First-principles data

Calculations on FeF4 (No. 109) with HSE06 yield a computed energy band gap of 3.69 eV.
Calculations on Os3P3Te2Se (No. 14) with r2SCAN+rVV10 yield a formation energy per atom of -0.45 eV per atom.